According to rVV10, Ga4B2As3Sb3 (P3m1, no. 156) (remark: doubtful: it includes the strain energy of another functional's geometry) has a formation energy of 0.20 eV per atom. According to LDA, IrAl3 (Cmcm, no. 63) (remark: doubtful: it includes the strain energy of another functional's geometry) has a formation energy of -0.63 eV per atom.